Computed values

La2TiIr4P3 (#115), neutral Ar interstitial, 30 atoms/cell / GAM / density of states within about 0.4 eV of the Fermi energy 0.622 states/eV per atom
TaNbWMo3 (#11) / DFT (PBEsol) / bulk modulus K 258 GPa
dilithium oxide (001) (#136), d_slab = 18.4 Å / rev-vdW-DF2 (remark: doubtful: it includes the strain energy of another functional's geometry) / specific surface energy 1.28 J/m^2
K2PtAs2 (#15), neutral As self-interstitial, 30 atoms/cell / mBEEF / total spin moment per cell 1 μ_B / largest local magnetic moment (spin contribution) 0.150 μ_B